Simulation summary

Compound & Symmetry & System & Functional & Remark & Maximum zone-center phonon frequency (no LO-TO splitting) [cm-1] \\
\hline
Al$_3$InP$_3$As & P3m1 & - & PET-MAD-S 1.6 (machine-learned potential) & without LO-TO splitting & 460 \\
NiPt$_7$ & Fm-3m & +2% biaxial strain in the (001) plane & HSE06 & without LO-TO splitting & 199 \\
In4AlAsSb4 & R3m & - & PBEsol & without LO-TO splitting & 297 \\
Cu$_3$C & P6$_3$22 & - & r2SCAN & without LO-TO splitting & 619 \\
SnGe5Se5Te & P3m1 & at 1.5 GPa & r2SCAN & without LO-TO splitting & 206 \\
ZrWTi2Si4 & Pm & - & PET-OMAD-S (machine-learned potential) & without LO-TO splitting & 436 \\
AuKGe$_2$ & P4/mmm & - & SevenNet-0 (machine-learned potential) & without LO-TO splitting & 341 \\
CaScCu2Pb2 & P-3m1 & - & LDA & without LO-TO splitting & 224 \\
PbTa$_2$ & I4/mmm & - & r2SCAN & without LO-TO splitting & 162 \\
AuRhCuZn & F-43m & - & PBEsol & without LO-TO splitting & 210 \\
cubic perovskite CsMgCl3 & Pm-3m & at 2 GPa & BLYP & without LO-TO splitting & 220 \\
YPd2Ga & P63/mmc & at 9 GPa & HSE06 & without LO-TO splitting & 216 \\
NbGaBa$_2$O$_6$ & Fm-3m & +3% biaxial strain in the (111) plane, other dimensions held & r2SCAN+D3(BJ)-ATM & without LO-TO splitting & 711 \\
Ir2GaAl & P4/mmm & - & PBEsol & without LO-TO splitting & 371 \\
Cu2AlBSe4 & I-4 & - & vdW-DF3-opt1 & without LO-TO splitting & 538 \\
Al$_2$InZnSr & Imm2 & - & PBEsol & without LO-TO splitting & 322 \\
CsNaSeF6 & P312 & biaxial ε∥ = +1%, (0001) plane & PBEsol & without LO-TO splitting & 517 \\
Zn$_3$Hg$_2$S$_4$Se & I-4m2 & - & PET-MAD-S 1.6 (machine-learned potential) & without LO-TO splitting & 306 \\
Gd$_2$CN$_2$O$_2$ & P-3m1 & - & PBEsol & without LO-TO splitting & 2095 \\
trizinc divanadate & P-1 & at 10 GPa & MACE-MPA-0 (machine-learned potential) & without LO-TO splitting & 846 \\
Ga$_3$CuP$_2$S$_2$ & P-4m2 & - & AM05 & without LO-TO splitting & 382 \\
Al$_2$Au$_3$Sc & P4/mmm & - & PET-MAD-S 1.6 (machine-learned potential) & without LO-TO splitting & 248 \\
SrAg2O2 & I41/amd & - & SevenNet-l3i5 (machine-learned potential) & without LO-TO splitting & 519 \\
PtCu & Pm-3m & - & LDA & without LO-TO splitting & 226 \\